First-principles data

We ran r²SCAN+rVV10 on BaGeSe3 (space group #64) and found that its barycentre of the filled part of the Se 4p band referenced to the valence band edge Ev is -1.99 eV.

We ran DFT (r2SCAN) on Fe2NbSi (space group #225) and found that its shear modulus G is 105 GPa, its Young modulus is 268 GPa, its Poisson's ratio ν is 0.27, its calculated density is 7.71 g/cm^3, its bulk modulus is 197 GPa and its Ranganathan–Ostoja-Starzewski anisotropy index is 0.03.

We ran DFT (r2SCAN) on Ca2NiGa2 (space group C2/m) and found that its product of resistivity and electron mean free path along the least favourable axis is 44.7 ×10⁻¹⁶ Ω m².

We ran hybrid DFT (HSE06) on C26H16N2S2 (space group #2) and found that its theoretical band gap is 2.18 eV.

We ran DFT (r2SCAN) on Sc6SiTe3S2 (space group #12) and found that its Bader partial charge averaged over Sc sites is 1.58 e, its Bader partial charge averaged over Si sites is -2.18 e, its Bader partial charge averaged over Te sites is -1.32 e and its Bader partial charge averaged over S sites is -1.65 e.

We ran r²SCAN+rVV10 on Ag2HgSnSeS3 (space group Cm) and found that its pressure coefficient of the band gap dE_g/dP is 47.8 meV/GPa, its theoretical dE_g/d ln V is -2.40 eV, its theoretical volume deformation potential of the minimum direct band gap is -2.40 eV and its bulk modulus is 50.2 GPa.

When Mn2Sb3O5I3 (space group P-1) is calculated with r²SCAN+U+rVV10, the C24 is 2.2 GPa, the C25 is 0.1 GPa, the C26 is 0.5 GPa, the C34 is 5.7 GPa, the C35 is -3.6 GPa and the C36 is 3.5 GPa.

When Ba2UO2(PO4)2 (space group #2) is calculated with hybrid DFT (HSE06), the theoretical band gap is 4.23 eV.

When Sr2MgAu4Zn3 (space group #115) is calculated with DFT (r2SCAN), the C11 is 88.5 GPa, the C12 is 45.0 GPa, the C13 is 65.4 GPa, the C33 is 83.2 GPa, the C44 is 21.6 GPa and the C66 is 11.7 GPa.

We ran DFT (r2SCAN) on TiNb14Al (space group #123) and found that its plasma energy is 5.46 eV, its vF,rms is 4.02 ×10⁵ m/s, its product of electrical resistivity ρ and carrier mean free path λ is 6.99 ×10⁻¹⁶ Ω m², its ħω_p,min is 5.32 eV, its maximum plasma frequency is 5.74 eV and its resistivity scaling figure of merit ρλ for the best axis is 6.34 ×10⁻¹⁶ Ω m².

We ran DFT (r2SCAN) on TiPdP (space group #189) and found that its first-neighbor distance r(Pd–P) is 2.36 angstrom and its first-neighbor distance r(Ti–P) is 2.55 angstrom.

When Mg4NiCu (space group P4/mcc) is calculated with DFT (r2SCAN), the interband ε2 at 0.5 eV is 105, the interband ε2 at 0.75 eV is 49, the interband ε2 at 1 eV is 30, the interband ε2 at 1.25 eV is 30, the interband ε2 at 1.5 eV is 20 and the interband ε2 at 2 eV is 15.

We ran r²SCAN + spin-orbit coupling on AlCr4Se8 (space group F-43m) and found that its spin magnetization is 0.45 T.

We ran r²SCAN+rVV10 on K2Bi2US6 (space group C2/m) and found that its E above hull is 9 meV/atom, its cohesive energy (E_coh) is 4.03 eV per atom, its calculated density is 4.85 g/cm^3 and its E_form (SOC) is -1.108 eV per atom.

When Ba5Si2N6 (space group #12) is calculated with r²SCAN shifted to the HSE06 gap, the theoretical blueshift of the absorption onset from the bandgap is 0.36 eV, the direct optical absorption onset E_onset at 10 μm⁻¹ is 3.24 eV, the α_dir(589 nm) is 0.031 per μm and the η_max of an ideal 0.5 μm thick solar cell (direct transitions only) is 14.4 %.

When KCuTiSe3 (space group #11) is calculated with DFT (r2SCAN), the theoretical smallest direct gap is 0.25 eV.